TlAuSe (C2/m) by MVS (remark: doubtful: the average over energy may be far from the value at the Fermi level itself, and can even change the other way) -> DOS near E_F (about ±0.4 eV) 0.119 states/eV per atom
ordered W0.8Mo0.2Si2 (C2/m) by GGA-PBEsol -> DOS near E_F (about ±0.4 eV) 0.124 states/eV per atom
PuNi2Si2 (I4/mmm) by GGA-PBEsol -> DOS near E_F (about ±0.4 eV) 1.717 states/eV per atom, maximum local spin moment 4.693 Bohr magnetons
Fe2Pt3Al (Cmmm), v(Al)[0] defect, 36-site supercell by GGA-PBEsol -> DOS near E_F (about ±0.4 eV) 0.699 states/eV per atom, spin polarisation in the vicinity of the Fermi level -51.26 %, total spin moment m_s of the cell 40.01 Bohr magnetons, maximum local spin moment 3.033 Bohr magnetons